Computed values

| Formula | Symmetry | Case | Theory | Remark | Result |
|---|---|---|---|---|---|
| Ti3AgCu4 | Pmm2 | neutral Ti vacancy (next to 8 Cu and 4 Ti), 32-atom cell | N12 | - | DOS within ~0.4 eV of E_F 0.925 states/eV per atom |
| triclinic Ba2AgCu | P-1 | neutral C_i defect, 32-atom simulation cell | HSE06 | - | DOS within ~0.4 eV of E_F 0.589 states/eV per atom |
| monoclinic HfS3 | P21/m | Cr_S defect (site 2 of 3), 1-in-24 replacement | r2SCAN | doubtful: the moment doesn't fit the electron count, so bands are partly filled on this k-mesh | total spin moment m_s of the cell 4.667 μB; largest atomic spin magnetic moment 3.593 μB |
| Mg5Rh4Pt | P4/mmm | (110) surface, 8.7 Å film | r2SCAN | - | nearest-neighbor distance averaged over all atoms 2.648 Å; film thickness measured between the outermost atomic centers 6.894 Å; shortest interatomic distance d_min 2.611 Å |
| hexagonal NbPd3 | P63/mmc | - | HSE06 | - | heat of formation -0.5 eV per atom |
| In2Ge2O7 | Fd-3m | Sr substituting for In, 1 in 8 | HSE06 | doubtful: the cell isn't fully relaxed | energy of substitution -0.3 eV |
| orthorhombic Pr2Ni2O3N | Fmmm | - | PBEsol+DMFT | - | max. long-lived d moment (PM state) 0.314 μB; largest instantaneous d-electron local moment 1.042 μB; quasiparticle mass enhancement factor m*/m_b 1.931 |
| ZrIr7 | Fm-3m | neutral Ir vacancy (next to 10 Ir and 2 Zr), 32-atom cell, Ir-rich | vdW-DF-cx | doubtful: it includes the strain energy of another functional's geometry | formation energy 2.9 eV |
| tetragonal Ta4CuTe4Se4 | I-4m2 | W_Ta defect, 1-in-8 replacement | optPBE-vdW | - | DOS within ~0.4 eV of E_F 0.570 states/eV per atom |
| monoclinic TaNb6C3N4 | Cm | neutral V_Nb defect (site 4 of 6), 42-atom supercell, referenced to the pure elements | PBEsol | - | formation energy 4.7 eV |
| rhombohedral Zr5S8 | R-3m | neutral V_Zr defect (site 2 of 3), zirconium-rich, 26 atoms/cell | HSE06 | doubtful: it includes the strain energy of another functional's geometry | formation energy 2.4 eV |
| trigonal NaSrLaBr6 | P3 | neutral Na_i defect, 27-atom simulation cell | HSE06 | - | theoretical widest band gap in the vicinity of the Fermi level 4.703 eV; theoretical HOMO-LUMO energy gap ΔE_HL 0.233 eV; total spin moment m_s of the cell 1 μB; largest atomic spin magnetic moment 0.301 μB |
| Zr2RhCo | Cmcm | - | r2SCAN | - | bulk elastic modulus 163 GPa |
| Pd2AuCu2 | - | (001) film, about 9 Å thick ({110} on the underlying tetragonal axes) | HSEsol | - | theoretical E_gap 0.0 eV |
| Ru2PtGa3 | P4/mmm | Mn substituting for Ru, 1 in 8 | BEEF-vdW | - | DOS within ~0.4 eV of E_F 0.389 states/eV per atom; spin polarisation in the vicinity of the Fermi level -13.95 %; total spin moment m_s of the cell 3.455 μB; largest atomic spin magnetic moment 3.092 μB |
| cubic CsVN2 | Fd-3m | neutral Cs_i defect, 32-atom supercell, referenced to the pure elements | mBEEF | doubtful: it includes the strain energy of another functional's geometry | formation energy 6.3 eV |
| tetragonal ordered HgS0.4Te0.6 | I-4m2 | - | Stillinger-Weber (force field) | - | Hill-averaged shear modulus G_H 16.33 GPa; aggregate Young's modulus Y (VRH) 44.15 GPa; elastic constant C11 70.26 GPa; elastic constant C12 34.85 GPa; elastic constant C13 42.61 GPa; elastic constant C33 67.33 GPa |
| Ni3Zn | I4/mmm | neutral Ni vacancy (site 3 of 3), 32-atom cell, Ni-rich | SevenNet-l3i5 (machine-learned potential) | - | formation energy 0.9 eV |
| MgPtSn | P-62m | - | PET-OMat-S (machine-learned potential) | - | heat of formation -0.6 eV per atom |
| LaRuSbO6 | P312 | (11-20) surface, 5.3 Å film | r2SCAN+D3(BJ) | - | largest atomic spin magnetic moment 0.857 μB |
| Ni4CuIn | F-43m | neutral N interstitial, 24-atom cell | HSEsol | not the ground state; doubtful | DOS within ~0.4 eV of E_F 0.560 states/eV per atom |
| MnAs2F12 | - | 2D sheet | HISS | - | theoretical widest band gap in the vicinity of the Fermi level 5.905 eV; theoretical HOMO-LUMO energy gap ΔE_HL 5.905 eV; largest atomic spin magnetic moment 4.485 μB |
| ScFeAl2 | P4/mmm | - | LDA | - | DOS within ~0.2 eV of E_F 1.066 states/eV per atom; Fermi velocity averaged over the Fermi surface 2.495 10⁵ m/s; largest atomic spin magnetic moment 0.028 μB |
| monoclinic Zr2ZnSi | C2 | Nb_Zr defect (next to 3 Si and 4 Zn), 1-in-14 replacement | r2SCAN | - | a-axis length 3.813 Å; unit-cell parameter b 10.09 Å; c-axis lattice parameter 3.780 Å; average distance from the dopant site to its 7 nearest neighbors 2.785 Å; atomic volume change ΔΩ/Ω_0 -1.151 % |